When the reaction Mo(CO)6 → Mo(CO)5* + CO on OH-terminated 4H-SiC(0001) (one OH per surface Si atom) (lateral cell area 0.98 nm², under 10 Pa of gas) is calculated with transition-state theory on rev-vdW-DF2//r2SCAN+rVV10 (remark: this method missed its lab check on sticking probabilities; on the hexagonally stacked one of this polytype's two terraces), the activation energy for reaction out of the adsorbed state from the Arrhenius equation at 250 °C is 1.50 eV, the decadic logarithm of the rate coefficient in s⁻¹ for reaction out of the adsorbed state at 250 °C is -1.2, the log10(k_rev/s⁻¹) at 250 °C is 7.3 and the decadic logarithm of the reaction probability per incident molecule at 250 °C is -15.9.
When the reaction O-H* + Si(nPr)(OMe)3 → O-Si(nPr)(OMe)2* + MeOH (Si(nPr)(OMe)3 = trimethoxy(propyl)silane) on amorphous HfO2 with 6.7 OH per nm² (1.19 nm² cell, gas at 10 Pa) is calculated with transition-state theory on HSE06-D3(BJ)//r2SCAN+rVV10 (remark: r2SCAN+rVV10 missed its lab check on sticking probabilities; one patch of a glass that a learned potential made), the activation energy for reaction out of the adsorbed state from the Arrhenius equation at 250 °C is 0.72 eV, the decadic logarithm of the rate coefficient in s⁻¹ for reaction out of the adsorbed state at 250 °C is 3.9 and the decadic logarithm of the reaction probability per incident molecule at 250 °C is -2.2.
When the reaction Hf(NMe2)4 → C8H23HfN4* + H* (by C-H scission; Hf(NMe2)4 = tetrakis(dimethylamido)hafnium) at a full inhibitor layer of butanal (bound by butanal → C4H7O* + ½ H2; 5.9 per nm²), less one molecule per cell, on bare Mo(110) surface (lateral cell area 1.54 nm², under 10 Pa of gas) is calculated with transition-state theory on r2SCAN+rVV10 (remark: not checked against measurements; with estimated vibrations), the activation energy for reaction out of the adsorbed state from the Arrhenius equation at 250 °C is 1.97 eV, the log10 of the forward prefactor in s⁻¹ at 250 °C, with the adsorbed state as the initial state is 9.1, the decadic logarithm of the rate coefficient in s⁻¹ for reaction out of the adsorbed state at 250 °C is -9.9 and the decadic logarithm of the reaction probability per incident molecule at 250 °C is -22.6.
When the reaction Ru(EtCp)2 → C14H17Ru* + H* (by C-H scission, on the surface's metal atoms; Ru(EtCp)2 = bis(ethylcyclopentadienyl)ruthenium) at a full inhibitor layer of bis(dimethylamino)dimethylsilane (bound by SiMe2(NMe2)2 → SiC4H12N* + C2H6N*; 1.1 per nm²) on TiN (100), bare (lateral cell area 1.78 nm², under 10 Pa of gas) is calculated with transition-state theory on optB88-vdW//r2SCAN+rVV10 (remark: not checked against measurements; from a constrained structure, not a true saddle; with estimated vibrations), the activation energy for reaction out of the adsorbed state from the Arrhenius equation at 250 °C is 1.52 eV, the decadic logarithm of the rate coefficient in s⁻¹ for reaction out of the adsorbed state at 250 °C is -1.1 and the decadic logarithm of the reaction probability per incident molecule at 250 °C is -11.7.